Calculated properties

When C15 CuBe₂(110) is calculated with DFT (r2SCAN), the surface energy is 2.38 J/m2.
We ran hybrid DFT (HSE06) on tetragonal Ga₂SbP (I-42d, no. 122) and found that its calculated band gap is 1.58 eV.
When orthorhombic PtHfO₄ (Imma, no. 74) (temperature: 300) is calculated with DFT (r2SCAN), the lattice thermal conductivity in its best direction at 300 K by the Boltzmann equation in r2SCAN is 34.60 W/(m K), the mean lattice thermal conductivity with one isotope of each element at 300 K by the Boltzmann equation in r2SCAN is 22.58 W/(m K), the share of the heat-carrying phonons' scattering that is by four-phonon collisions at 300 K by the Boltzmann equation in r2SCAN is 4.3 %, the free path beyond which half of the heat is carried at 300 K by the Boltzmann equation in r2SCAN is 40.7 nm, the lattice thermal conductivity along a at 300 K by the Boltzmann equation in r2SCAN is 17.41 W/(m K) and the lattice thermal conductivity along b at 300 K by the Boltzmann equation in r2SCAN is 34.60 W/(m K).
When NdClF2 (R-3m) is calculated with hybrid DFT (HSE06) (remark: 4f levels left out), the calculated least direct gap is 7.18 eV.